We ran PBEsol on hexagonal La2O3 (P-3m1) (-3% biaxial strain in the (0001) plane) and found that its hole mass (harmonic mean over directions) is 1.248 m_e, its energy relative to the unstrained cell is 23.38 meV/atom and its mean in-plane stress, positive in tension is -7.954 GPa.

When FeCo2Pt (Cm) (+1.5% uniaxial strain along [001], other dimensions held) is calculated with PBE, the net magnetic moment is 1.62 μB per atom.

When Ga3 O14 Si2 Sr3 Ta1 (P321, #150) is calculated with PBEsol, the bulk modulus is 101 GPa.

When CdZnO2 (R-3m) (at 12 GPa) is calculated with HSEsol, the theoretical band gap is 1.69 eV.